| Compound | Space group | Case | Method | Remark | Quadrupole coupling eQVzz/h of ¹¹⁵In [MHz] | Net spin on the atom (in its Voronoi cell) [electrons] |
|---|---|---|---|---|---|---|
| bixbyite indium(III) oxide | - | magnesium–nitrogen complex (Mg_{In}–N_{O}), charge +1, spin 1/2, on the In site with 6 O at a mean 2.19 Å, about C1 symmetry, nucleus: In with 5 O at 2.08 to 2.20 Å, 3.06 Å from the atom with the most spin | PBEsol on HSE06 geometries | - | -113 | 0.004 |
| baddeleyite-type hafnia | - | indium–titanium complex (In_{Hf}–Ti_{Hf}), charge 0, spin 1/2, about C1 symmetry, nucleus: In with 7 O at 2.10 to 2.40 Å, part of the defect, 2.34 Å from the atom with the most spin | r2SCAN on HSE06 geometries | a lower, rearranged state exists | 120 | -0.003 |
| InGaZnO4 (IGZO) | P2/m, monoclinic | tungsten–vacancy complex (W_{In}–V_{Zn}), Ga and Zn ordered in rows, charge 0, spin 1/2, on the In site with 6 O at a mean 2.19 Å, about C1 symmetry, nucleus: In with 6 O at 2.16 to 2.21 Å, 3.48 Å from the atom with the most spin | r2SCAN on HSE06 geometries | sensitive to the k-mesh | 153 | 0.005 |